Simulation summary

DFT (PBEsol) predicts that a single molybdenum adatom at an A-type step, with its square microfacet, on Pt(111) (remark: the same calculation in r2SCAN+rVV10 missed its lab check on barriers; the adatom is metastable, as it's lower once it enters or rearranges the surface; it may sink or react before it hops; functionals disagree on its spin) has a diffusion barrier for hops on the terrace above the step of 0.268 eV, a hop barrier for an adatom attached at the step's foot, moving along the step of 1.130 eV, a step-down diffusion barrier via the hopping mechanism, relative to the upper-edge site of 1.164 eV, an E_ES (hopping), descent saddle relative to terrace saddle of 0.659 eV and an Ehrlich–Schwoebel barrier for exchange (step-descent saddle energy minus terrace saddle energy) of -0.363 eV. DFT (PBEsol) predicts that isolated Zn(ads) at step B (triangular microfacet) of Hf(0001) (remark: the same calculation in r2SCAN+rVV10 missed its lab check on barriers) has a diffusion barrier for hops on the terrace above the step of 0.202 eV, a hop barrier for an adatom attached at the step's foot, moving along the step of 0.391 eV, a step-down diffusion barrier via the hopping mechanism, relative to the upper-edge site of 0.634 eV, an E_ES (hopping), descent saddle relative to terrace saddle of 0.484 eV, a step-descent barrier by exchange, from the upper step edge of 0.582 eV and an Ehrlich–Schwoebel barrier for exchange (step-descent saddle energy minus terrace saddle energy) of 0.432 eV. DFT (PBEsol) gives an isolated Co adatom at a close-packed step edge of Rh(100) (remark: the same calculation in r2SCAN+rVV10 missed its lab check on barriers) a diffusion barrier for hops on the terrace above the step of 0.925 eV, a hop barrier for an adatom attached at the step's foot, moving along the step of 0.779 eV, a step-down diffusion barrier via the hopping mechanism, relative to the upper-edge site of 1.255 eV, an E_ES (hopping), descent saddle relative to terrace saddle of 0.445 eV, a step-descent barrier by exchange, from the upper step edge of 0.995 eV and an Ehrlich–Schwoebel barrier for exchange (step-descent saddle energy minus terrace saddle energy) of 0.185 eV. RPBE gives isolated Zn(ads) at step B (triangular microfacet) of Ru(0001) (remark: the same calculation in r2SCAN+rVV10 missed its lab check on barriers) a diffusion barrier for hops on the terrace above the step of 0.080 eV, a hop barrier for an adatom attached at the step's foot, moving along the step of 0.312 eV, a step-down diffusion barrier via the hopping mechanism, relative to the upper-edge site of 0.321 eV and an E_ES (hopping), descent saddle relative to terrace saddle of 0.325 eV. RPBE gives a single bismuth adatom at an A-type step, with its square microfacet, on Re(0001) (remark: the same calculation in r2SCAN+rVV10 missed its lab check on barriers) a diffusion barrier for hops on the terrace above the step of 0.044 eV, a hop barrier for an adatom attached at the step's foot, moving along the step of 0.688 eV, a step-down diffusion barrier via the hopping mechanism, relative to the upper-edge site of 0.226 eV and an E_ES (hopping), descent saddle relative to terrace saddle of 0.241 eV.